Calculated properties

At the HSE06 hybrid DFT level, Eu2Hf2O7 pyrochlore shows a maximum site-projected spin moment of 5.975 μB.
According to r2SCAN+rVV10, the RbCrSe2 (11-20) surface in R-3m (7.6 Å film) has a maximum site-projected spin moment of 3.189 μB.